Simulation summary

Crystal, System, Functional, Remark, Result
gas-phase reaction ZnEt2 → ZnEt + Et, -, PBE0-D3(BJ), the same calculation in ωB97M-V missed its lab check, "bond dissociation enthalpy (BDE) at 298 K 260.3 kJ/mol; ΔS(298 K, 1 bar) for the reaction 178 J/(mol K)"
gas-phase reaction GeCl4(CO) → GeCl4 + CO, -, ωB97M-V//PBE0-D3(BJ), not checked against measurements; a ligand is only loosely held, "bond dissociation enthalpy (BDE) at 298 K 2.4 kJ/mol; Δ_rG (298 K, 1 bar) -22 kJ/mol; Δ_rG (500 K, 1 bar) -42 kJ/mol; Δ_rG (700 K, 1 bar) -63 kJ/mol"
the gas-phase reaction MoO2(acac)2 → MoO(acac)2 + O, acac: acetylacetonato, ωB97M(2)//PBE0-D3(BJ), not checked against measurements; a ground state's spin is unsure, bond dissociation enthalpy (BDE) at 298 K 530.0 kJ/mol
gas-phase reaction Ti(MeCp)(NEtMe)3 → Ti(MeCp)(NEtMe)2 + NEtMe, -, PBE0-D3(BJ), not checked against measurements, "bond dissociation enthalpy (BDE) at 298 K 258.9 kJ/mol; ΔS(298 K, 1 bar) for the reaction 223 J/(mol K)"
gas-phase reaction Zr(OMe)4(C2H4) → Zr(OMe)4 + C2H4, -, ωB97M(2)//PBE0-D3(BJ), not checked against measurements; a ligand is only loosely held, bond dissociation enthalpy (BDE) at 298 K 9.7 kJ/mol
gas-phase reaction AsMe2 → AsMe + Me, -, ωB97M-V//PBE0-D3(BJ), -, "bond dissociation enthalpy (BDE) at 298 K 251.8 kJ/mol; Δ_rG (298 K, 1 bar) 210 kJ/mol; Δ_rG (500 K, 1 bar) 180 kJ/mol; Δ_rG (700 K, 1 bar) 151 kJ/mol"
gas-phase reaction Hf(SiH3)(OMe)3 → Hf(OMe)3 + SiH3, -, ωB97M-V//PBE0-D3(BJ), not checked against measurements, "bond dissociation enthalpy (BDE) at 298 K 283.6 kJ/mol; Δ_rG (298 K, 1 bar) 229 kJ/mol; Δ_rG (500 K, 1 bar) 191 kJ/mol; Δ_rG (700 K, 1 bar) 152 kJ/mol"
gas-phase reaction Pt(CO)3(SMe2) → Pt(CO)2(SMe2) + CO, -, PBE0-D3(BJ), not checked against measurements, "bond dissociation enthalpy (BDE) at 298 K 70.3 kJ/mol; ΔS(298 K, 1 bar) for the reaction 143 J/(mol K)"
gas-phase reaction SnH2(CO) → SnH2 + CO, -, PBE0-D3(BJ), not checked against measurements, "bond dissociation enthalpy (BDE) at 298 K 56.9 kJ/mol; ΔS(298 K, 1 bar) for the reaction 122 J/(mol K)"
the gas-phase reaction HfF3Cl → HfF3 + Cl, -, CCSD(T)//PBE0-D3(BJ), not checked against measurements, bond dissociation enthalpy (BDE) at 298 K 509.7 kJ/mol
gas-phase reaction Rh(dmap)3 → Rh(dmap)2 + dmap, dmap: 1-dimethylamino-2-propoxo, PBE0-D3(BJ), not checked against measurements, "bond dissociation enthalpy (BDE) at 298 K 173.5 kJ/mol; ΔS(298 K, 1 bar) for the reaction 265 J/(mol K)"
the gas-phase reaction AlH2Cl → AlHCl + H, -, CCSD(T)//PBE0-D3(BJ), not checked against measurements, bond dissociation enthalpy (BDE) at 298 K 352.9 kJ/mol